With r2SCAN+U, we obtain for Ca1 Mg1 O4 V2 (R-3m) a spin-spiral energy gain over the lowest collinear state of 6.9 meV per magnetic atom, a turn angle per unit length of the magnetic spiral of 384 ° per nm, a spin-spiral wavelength λ of 9 Å and a deviation from collinearity of the nearest mutually rotated spins in the spin spiral of 60 °.
With r²SCAN, we obtain for La1 Mn2 N3 Ni1 (Immm) a V/N of 11.9 Å³/atom.
With r2SCAN+DMFT at 600 K with a fixed double counting, we obtain for Co9 Ta2 Ti1 (P-3m1) (double counting: fixed, bands: r2scan, kelvin: 600) a spectral weight on magnetic ions normalised to the total at the poorer edge of the DMFT energy gap, assigned 0 if there is no gap or a broad band sets it of 0.00 %.
With r2SCAN+U, we obtain for Ca1 Cr1 O3 (Pnma) a density of 4.44 g cm⁻³ and a signed distance to the hull of all other phases (positive above) of 47 meV per atom.
Calculations on B3O3N (P63/mmc) with r²SCAN yield a bulk modulus B_0 of 95 GPa.
With r2SCAN+rVV10, we obtain for Mg3 P4 W1 (P-3) a V/N of 19.2 Å³/atom.
Calculations on VO2F (P1) with r²SCAN yield a V/N of 12.1 Å³/atom.
With r2SCAN+U, we obtain for Al2 O5 Ti3 (C2/m) a net magnetization of 0.00 Bohr magnetons per atom.